Calculated properties

Task: estimate the r²SCAN result for an O atom (bonded to 2 In and 1 Ga; 2.38 Å from the defect) at interstitial H (charge -1; as a hydroxyl; nearest metals Ga at 2.4 Å, Ga at 2.5 Å, Ga at 2.8 Å, In at 2.9 Å and In at 3.2 Å) in amorphous indium gallium oxide with an atomic In:Ga ratio of 1:2 (remark: not checked against measurements; a learned potential made the glass; metals trap two of the electrons, and in HSE06 such forms are almost never as stable as charge +1; includes a lasting rearrangement of the glass; without the cell's charged background, about 0.2 eV higher per unit of positive charge; with the core hole its sign may differ).
Answer: initial-state O 1s binding-energy shift (relative to its element's mean in the defect-free film) -0.56 eV and initial-state O 1s binding-energy shift (relative to the same atom without the defect) -0.05 eV

Task: estimate the r²SCAN result for an O atom (bonded to 2 Ga and 1 Zn; 2.78 Å from the defect) at interstitial H (charge -1; as a hydroxyl; nearest metals Ga at 2.3 Å, Zn at 2.4 Å, Ga at 2.5 Å, Ga at 2.5 Å and Zn at 2.7 Å) in amorphous gallium zinc oxide with an atomic Ga:Zn ratio of 2:1 (remark: not checked against measurements; a learned potential made the glass; metals trap two of the electrons; includes a lasting rearrangement of the glass; without the cell's charged background, about 0.2 eV higher per unit of positive charge; with the core hole its sign may differ).
Answer: initial-state O 1s binding-energy shift (relative to its element's mean in the defect-free film) 0.10 eV and initial-state O 1s binding-energy shift (relative to the same atom without the defect) 0.32 eV

Task: estimate the r²SCAN result for an O atom (bonded to 1 In and 2 Ga; 2.40 Å from the defect) at an O vacancy holding one H (charge -1; as H on metal; the missing O was bonded to 1 In and 2 Ga; nearest metals Ga at 1.6 Å, In at 1.7 Å, Ga at 2.2 Å, Ga at 3.3 Å and In at 3.4 Å) in amorphous indium gallium oxide with an atomic In:Ga ratio of 1:5 (remark: not checked against measurements; a learned potential made the glass; metals trap two of the electrons, and in HSE06 such forms are almost never as stable as charge +1; includes a lasting rearrangement of the glass; without the cell's charged background, about 0.2 eV higher per unit of positive charge; with the core hole its sign may differ).
Answer: initial-state O 1s binding-energy shift (relative to its element's mean in the defect-free film) 0.06 eV and initial-state O 1s binding-energy shift (relative to the same atom without the defect) 0.28 eV

Task: estimate the r²SCAN result for an O atom (bonded to 1 Ga and 3 Zn; 3.75 Å from the defect) at an O vacancy (charge 0; the missing O was bonded to 1 Ga and 2 Zn; nearest metals Ga at 1.5 Å, Zn at 1.5 Å, Zn at 2.1 Å, Ga at 3.2 Å and Zn at 3.4 Å) in amorphous Ga-Zn oxide (Ga:Zn = 1:2) (remark: not checked against measurements; a learned potential made the glass; with the core hole its sign may differ).
Answer: initial-state O 1s binding-energy shift (relative to its element's mean in the defect-free film) -0.01 eV and initial-state O 1s binding-energy shift (relative to the same atom without the defect) -0.01 eV